A surface Mo atom (bonded to 10 Mo, and to 2 Cl and Mo of the adsorbate; 0.1 Å above the adsorbate-free surface's top heavy atom) beside the adsorbed product of the step MoOCl4 → MoOCl3* + Cl* on uncovered (110) face of molybdenum (0.89 nm⁻² coverage) was studied in r2SCAN+rVV10 (remark: the product may have lower forms), where its shortest Mo–Mo bond length equals 2.65 Å, its max. Mo-Mo bond distance equals 3.27 Å, its shortest Mo–Cl bond length to the adsorbate equals 2.65 Å, its longest Mo–Cl(ads) bond length equals 2.76 Å and its Mo–Mo(adsorbate) bond length equals 2.86 Å.